Simulation summary

We ran DFT (LDA) on CdGeO2 in Pnma, no. 62 and found that its me* is 0.76 mₑ.

When Ge2Bi2Te5 in Cm, no. 8 is calculated with DFT-PBE (remark: doubtful: the gap is so narrow that the bands may be inverted), the me* is 0.18 mₑ.